Simulation summary

Sc3Zn3In2 [Cmcm] | r2SCAN meta-GGA | principal EFG component V_zz at the In site: 8.59 ×10²¹ V/m² | In quadrupolar asymmetry parameter η_Q: 0.49 | In quadrupolar coupling constant C_Q (absolute value): 160 MHz | highest In NQR frequency: 26.2 MHz
KBa2IrO4 [I4/mmm] | r2SCAN meta-GGA | principal EFG component V_zz at the K site: 6.19 ×10²¹ V/m² | K quadrupolar asymmetry parameter η_Q: 0.02 | K quadrupolar coupling constant C_Q (absolute value): 9.03 MHz | highest K NQR frequency: 4.51 MHz | principal EFG component V_zz at the Ba site: -5.94 ×10²¹ V/m² | Ba quadrupolar asymmetry parameter η_Q: 0.65
Au4 Ge1 In1 [C2/m] | r2SCAN meta-GGA | principal EFG component V_zz at the In site: 12.7 ×10²¹ V/m² | In quadrupolar asymmetry parameter η_Q: 0.71 | In quadrupolar coupling constant C_Q (absolute value): 237 MHz | highest In NQR frequency: 37.8 MHz | principal EFG component V_zz at the Ge site: -7.34 ×10²¹ V/m² | Ge quadrupolar asymmetry parameter η_Q: 0.96
C₂H₆CuISe [P2₁/c] | r²SCAN+rVV10 | principal EFG component V_zz at the Cu site: -1.47 ×10²¹ V/m² | Cu quadrupolar asymmetry parameter η_Q: 0.96 | Cu quadrupolar coupling constant C_Q (absolute value): 7.81 MHz | highest Cu NQR frequency: 4.46 MHz | principal EFG component V_zz at the Se site: -38.0 ×10²¹ V/m² | Se quadrupolar asymmetry parameter η_Q: 0.60
Ir2 Mg3 Y3 Zn1 [P6̄2m] | r2SCAN meta-GGA | principal EFG component V_zz at the Y site: 5.52 ×10²¹ V/m² | Y quadrupolar asymmetry parameter η_Q: 0.75 | principal EFG component V_zz at the Mg site: -0.58 ×10²¹ V/m² | Mg quadrupolar asymmetry parameter η_Q: 0.66 | Mg quadrupolar coupling constant C_Q (absolute value): 2.80 MHz | highest Mg NQR frequency: 0.784 MHz
YMg5Ir2 [Immm] | r2SCAN meta-GGA | principal EFG component V_zz at the Y site: 12.9 ×10²¹ V/m² | Y quadrupolar asymmetry parameter η_Q: 0.06
Cs1 Hg1 K1 S2 [Cmme] | r²SCAN+rVV10 | principal EFG component V_zz at the Cs site: 3.32 ×10²¹ V/m² | Cs quadrupolar asymmetry parameter η_Q: 0.37 | Cs quadrupolar coupling constant C_Q (absolute value): 0.275 MHz | highest Cs NQR frequency: 0.058 MHz | principal EFG component V_zz at the K site: 1.49 ×10²¹ V/m² | K quadrupolar asymmetry parameter η_Q: 0.05
C₂₄H₂₂N₂O₂₂V₂ [P1̄] | r²SCAN+rVV10 | principal EFG component V_zz at the N site: -5.85 ×10²¹ V/m² | N quadrupolar asymmetry parameter η_Q: 0.20 | N quadrupolar coupling constant C_Q (absolute value): 2.89 MHz | highest N NQR frequency: 2.32 MHz | principal EFG component V_zz at the V site: -7.72 ×10²¹ V/m² | V quadrupolar asymmetry parameter η_Q: 0.14
luzonite Ga₃AlAs₄ | r2SCAN meta-GGA | principal EFG component V_zz at the Ga site: 0.073 ×10²¹ V/m² | Ga quadrupolar asymmetry parameter η_Q: 0.00 | Ga quadrupolar coupling constant C_Q (absolute value): 0.303 MHz | highest Ga NQR frequency: 0.152 MHz | principal EFG component V_zz at the Al site: 0.00 ×10²¹ V/m² | principal EFG component V_zz at the As site: -4.94 ×10²¹ V/m²
NiTeO4 [Imma] | r²SCAN+U+rVV10 | principal EFG component V_zz at the Ni site: 8.64 ×10²¹ V/m² | Ni quadrupolar asymmetry parameter η_Q: 0.15 | Ni quadrupolar coupling constant C_Q (absolute value): 33.8 MHz | highest Ni NQR frequency: 17.0 MHz | principal EFG component V_zz at the Te site: -18.1 ×10²¹ V/m² | Te quadrupolar asymmetry parameter η_Q: 0.72
Co3 Ga9 Y2 [Cmcm] | r2SCAN meta-GGA | principal EFG component V_zz at the Y site: 0.29 ×10²¹ V/m² | Y quadrupolar asymmetry parameter η_Q: 0.12
Ba3 F1 Sb2 [Cmcm] | r²SCAN+rVV10 | principal EFG component V_zz at the F site: -0.45 ×10²¹ V/m² | F quadrupolar asymmetry parameter η_Q: 0.43
O24 P6 Ti5 V1 [P1] | r²SCAN+U | principal EFG component V_zz at the V site: -6.59 ×10²¹ V/m² | V quadrupolar asymmetry parameter η_Q: 0.99 | V quadrupolar coupling constant C_Q (absolute value): 8.29 MHz | highest V NQR frequency: 1.59 MHz
Ba1 K6 O4 [P6₃mc] | r2SCAN meta-GGA | principal EFG component V_zz at the Ba site: 0.71 ×10²¹ V/m² | Ba quadrupolar asymmetry parameter η_Q: 0.00 | Ba quadrupolar coupling constant C_Q (absolute value): 4.03 MHz | highest Ba NQR frequency: 2.01 MHz
RbGaBP2O8(OH) [P21/c] | r2SCAN meta-GGA | principal EFG component V_zz at the Rb site: 2.82 ×10²¹ V/m² | Rb quadrupolar asymmetry parameter η_Q: 0.83 | Rb quadrupolar coupling constant C_Q (absolute value): 9.11 MHz | highest Rb NQR frequency: 5.05 MHz | principal EFG component V_zz at the Ga site: -2.60 ×10²¹ V/m² | Ga quadrupolar asymmetry parameter η_Q: 0.39
Mn5 Rh6 Si1 [Immm] | r2SCAN meta-GGA | principal EFG component V_zz at the Si site: 0.24 ×10²¹ V/m² | Si quadrupolar asymmetry parameter η_Q: 0.72